[rev-vdW-DF2] Mo-site Lu in free-standing 2H-MoS2 single layer (remark: not checked against measurements): zero-charge defect formation energy, elemental metal reservoirs hcp Lu and bcc Mo = 0.97 eV
[HSE06 hybrid DFT] h-BN (monolayer, free-standing), defect: Ru_N (remark: depends on the cell's size; a hybrid suits the metal reservoir poorly; not checked against measurements): formation energy when neutral (from hcp Ru and N2 gas) = 7.70 eV